Computed values

With DD-r2SCAN, we obtain for a substitutional Si impurity at the Hf site in monoclinic HfO₂ (space group P2₁/c) (M_tot = 1 μ_B at q = +1, M_tot = 0 μ_B at q = 0) (remark: the host also self-traps holes; from an extrapolated curve; such barriers missed their lab check, and real ones can be far lower) a classical capture barrier from the configuration-coordinate curves (hole capture at charge 0) of 0.00 eV and a Marcus capture barrier (hole capture at charge 0) of 0.02 eV.
With r2SCAN+rVV10//rev-vdW-DF2, we obtain for CHCHCC(ads) on Mo(111) (remark: the same calculation in rev-vdW-DF2 missed its lab check) a formation energy (against CH4(g) and H2(g)) of 3.61 eV.
Calculations on a substitutional Sn impurity at the Si site in low quartz (SiO₂) (lowest-energy configuration for each charge state) with r²SCAN (remark: not checked against measurements) yield a relaxation volume (charge 0) of 13.4 Å³, a slope of the formation energy with tensile biaxial strain in the (001) plane (charge 0) of -53 meV/%, a slope of the formation energy with tensile strain under uniaxial stress along [100] (charge 0, minimum over orientations) of -39 meV/% and a slope of the formation energy with tensile strain under uniaxial stress along [100] (charge 0, maximum over orientations) of 12 meV/%.
With r2SCAN+rVV10, we obtain for the perovskite phase of BaTiO₃ ((001) film, +2% biaxial epitaxial strain, Amm2, apc ≤ bpc) (remark: not checked against measurements; the cell is polar, so this may be a frozen ferroelectric's response) an ionic polarization from formal charges of 28.6 μC/cm².
With HSE06, we obtain for V_O in an Mo(110)/m-HfO₂(010)/Mo(110) stack with 5.6 extra O atoms per nm² (N = 9.4×10¹³ cm⁻², m-HfO₂ site coordinated to 3 Hf, 4.7 Å from the electrode's outermost plane at interface 2) (remark: one site in one model) a charge state at the electrode's Fermi level of 1 e, a number of Bader electrons that the electrode gains from the defect of 0.40 and a shortest distance across the vacancy, Hf-Hf of 3.42 Å.
Calculations on the aqueous equilibrium [Cu(H2O)4]⁺ + C5H8NO2⁻ ⇌ [Cu(C5H8NO2)(H2O)] + 3 H2O (ligand, in any protonation state: L-prolinate) with PBE0-D3(BJ)/SMD//B3LYP-D4 with 12 explicit outer waters (remark: the same calculation in ωB97M-V/SMD missed its lab check; the method's mean absolute error on like measurements is 2.2 log units) yield a log10 of the binding constant at 25 °C of 6.6.
With optB88-vdW//rev-vdW-DF2, we obtain for the CuAl (100) surface (space group C2/m) (outer planes as cut: Cu/Al/Al/Cu at depths of 0.0/0.1/0.5/1.3 Å, axes: 12.1 × 4.1 × 6.9 Å) (remark: not checked against measurements) a work function of 4.2 eV.
Calculations on an extra Na atom in amorphous Zr2Al2O7 (charge +1, mean over cells' lowest sites) with r²SCAN (remark: a learned potential made the glass) yield a Bader charge of Na of 0.86 e and a net spin moment of 0 μB.
Calculations on monoclinic β-Ga₂O₃ (C2/m) with 4.17% of the Ga atoms replaced by Si (1.6×10²¹ cm⁻³) (periodic supercell, dopant charge state q = 0, site next to 4 O, undoped r2SCAN cell parameters, site point group m, SOC not included) with LAK on r2SCAN geometries (remark: not checked against measurements) yield a shift of the valence band edge on doping (aligned at the host's cores) of -0.043 eV, a spectral weight kept by the valence band edge of 94 %, a share of the valence band edge on Si of 0.1 %, a shift of the conduction band edge on doping (aligned at the host's cores) of -0.059 eV, a spectral weight kept by the conduction band edge of 99 % and a share of the conduction band edge on Si of 1.1 %.
Calculations on a surface Si atom (bonded to 3 Co and 3 Si, and to O of the adsorbate; 0.1 Å below the adsorbate-free surface's top heavy atom) beside intact adsorbed HCOOH on clean CoSi₂(111) with the surface stacking sequence Si/Co/Si (adsorption density 0.91 nm⁻²) with r2SCAN+rVV10 (remark: at best metastable, as a reacted form is lower) yield a shortest bond length Si-Co of 2.26 Å, a longest bond length Si-Co of 2.28 Å, a shortest bond length Si-Si of 2.57 Å, a longest bond length Si-Si of 2.59 Å and a bond length Si-O (to the adsorbate) of 1.84 Å.
Calculations on the aqueous cleavage of the Si-O bond of Si(OH)2-O in the ring Si(OH)2O(SiH2O) (a cluster model of strained SiO2) by HF with H3O⁺ (3 extra explicit H2O, [preassociated etchant] = 1 M, associative mechanism) with B3LYP-D4/C-PCM (remark: this method missed its lab check) yield a Gibbs energy rise at 25 °C (between the two points that set ωB97M-V's barrier) of 31.2 kJ/mol.
Calculations on the splitting of a free SnHBr₃ molecule into neutral SnHBr₂ and Br fragments with ωB97M-V//ωB97X-D3(BJ) (remark: not checked against measurements) yield a bond dissociation energy at 0 K of 3.08 eV.